Simulation summary

| Formula | Space group | Theory | Remark | ΔH_mix relative to ZnTe (R-3m) and ZnSe (R-3m) [meV per atom] |
|---|---|---|---|---|
| Zn4Te3Se | R-3m | PBEsol+D3 | doubtful: it includes the strain energy of another functional's geometry | 8.154 |